Calculated properties

Hg$_{2}$Cd$_{2}$S$_{2}$TeSe (R3m) (superlattice, 1/1 stacking) was studied in MACE-MPA-0 (machine-learned potential), where its heat of formation equals -0.35 eV per atom.
ZrV$_{2}$Mn (P4/mmm) was studied in LDA, where its near-Fermi-level density of states (DOS, window half-width ≈ 0.4 eV) equals 1.103 states/eV per atom.
Within r²SCAN+D3(BJ), HfSnS$_{4}$ (C2/m) is found to have a D$_{calc}$ of 5.162 g cm⁻³, a mean nearest-neighbour (NN) spacing of 2.542 angstrom, a lattice constant a of 13.35 angstrom, a cell parameter along the b axis of 3.630 angstrom, a unit cell dimension c of 6.360 angstrom and a β (conventional cell) of 117.4 °.
Within GGA-PBEsol, CoInSn (P4/nbm) (superlattice, 2/2 stacking) is found to have a K$_{0}$ of 89 GPa.
Ta2MoWN2 (P4mm) (1 + 1 superlattice) was studied in mBEEF, where its near-Fermi-level density of states (DOS, window half-width ≈ 0.4 eV) equals 0.269 states/eV per atom.
Within LDA, TaNbCrMoC$_{2}$ (P3m1) (superlattice, 1/1 stacking) is found to have a near-Fermi-level density of states (DOS, window half-width ≈ 0.4 eV) of 0.471 states/eV per atom.
Fe$_{4}$MnCoPt$_{2}$ (P$\bar{6}$m2) (superlattice, 1/1 stacking) was studied in PET-OMat-S (machine-learned potential), where its atomic volume equals 12.8 Å³/atom.
Within r²SCAN, W$_{2}$Ag$_{2}$CuAl$_{3}$ (P4mm) is found to have a lattice constant a of 3.800 angstrom, a unit cell dimension c of 8.391 angstrom, a D$_{calc}$ of 9.974 g cm⁻³, a mean nearest-neighbour (NN) spacing of 2.687 angstrom and an average distance from W to its 12 nearest neighbors of 2.784 angstrom.
Within HSE12, Nb$_{2}$Mo$_{2}$C$_{3}$ (R$\bar{3}$m) (superlattice, 2/2 stacking) is found to have a computed bandgap energy of 0.00 eV.
Within PET-OMat-S (machine-learned potential), Zr8Rh2FeNi (P4212) (2 + 2 superlattice) is found to have a heat of formation of -0.39 eV per atom.
PtGeO (Pca21) was studied in r²SCAN, where its heat of formation equals -0.93 eV per atom.
ScAgCuIn (F$\bar{4}$3m) was studied in r²SCAN, where its computed bandgap energy equals 0.00 eV.
Within HSE06, ZrTiO$_{4}$ (zirconium titanate) (Pmma) (superlattice, 2/2 stacking) is found to have a D$_{calc}$ of 4.858 g cm⁻³, a mean nearest-neighbour (NN) spacing of 2.004 angstrom, a lattice constant a of 6.697 angstrom, a cell parameter along the b axis of 3.113 angstrom, a unit cell dimension c of 13.32 angstrom and an average distance from Ti to its 6 nearest neighbors of 2.002 angstrom. As measured, ZrTiO4 (orthorhombic, Pbcn) has a density of 5.15 g/cm³ (theoretical density from unit cell).
fergusonite lutetium orthoniobate was studied in GGA-PBEsol (remark: doubtful), where its conduction-band effective mass equals 1.52 mₑ.
K2AlRhSeS3 (Cm) (1 + 1 superlattice) was studied in GGA-PBEsol (remark: doubtful), where its reciprocal of the direction-averaged inverse hole effective mass equals 1.076 mₑ.
CaBrCl (Cmmm) (1 + 1 superlattice) was studied in GGA-PBEsol, where its average distance from Cl to its 3 nearest neighbors equals 2.728 angstrom.
Within LAK, Cs2CeI5Br (Cm) (remark: doubtful: it includes the strain energy of another functional's geometry) is found to have a heat of formation of -1.84 eV per atom.
Ni$_{6}$SnSb (P$\bar{6}$m2) (superlattice, 1/1 stacking) was studied in GGA-PBEsol, where its near-Fermi-level density of states (DOS, window half-width ≈ 0.4 eV) equals 0.769 states/eV per atom.
Within SOGGA, GdLuCu$_{2}$Si$_{2}$ (P$\bar{3}$m1) (superlattice, 1/1 stacking) is found to have a near-Fermi-level density of states (DOS, window half-width ≈ 0.4 eV) of 0.420 states/eV per atom, a spin polarization around the Fermi energy of 5.20 % and a maximum local spin moment of 6.826 Bohr magnetons.
WRh$_{2}$Cu (I4/mmm) was studied in AM05 (remark: doubtful: it includes the strain energy of another functional's geometry), where its heat of formation equals -0.14 eV per atom.
Within HSE06, Sc$_{4}$Mn$_{2}$Fe$_{2}$Si$_{3}$Ge (Pm) (superlattice, 2/2 stacking) is found to have a computed bandgap energy of 0.00 eV.
Cu2C2N2SeS (P3m1) (1 + 1 superlattice) was studied in r²SCAN, where its atomic volume equals 18.3 Å³/atom.
Within SevenNet-0 (machine-learned potential), Ni$_{4}$BC (P$\bar{3}$m1) (superlattice, 2/2 stacking) is found to have an atomic volume of 9.4 Å³/atom.
Hg$_{2}$SeS (P$\bar{4}$m2) (superlattice, 3/3 stacking) was studied in CHGNet 0.3.0 (machine-learned potential), where its atomic volume equals 28.8 Å³/atom.